Simulation summary

evGW0 from r2SCAN run on Bi3SbTe6 (P2_1/m, no. 11) finished: least direct gap by evGW0 = 1.10 eV
evGW0 from r2SCAN run on SnZrO4 (P2/c, no. 13) finished: least direct gap by evGW0 = 6.01 eV
evGW0 from r2SCAN run on behierite (TaBO4) finished: least direct gap by evGW0 = 5.94 eV
evGW0 from r2SCAN run on 6H-MgRbCl3 (P6_3/mmc, no. 194) finished: least direct gap by evGW0 = 8.64 eV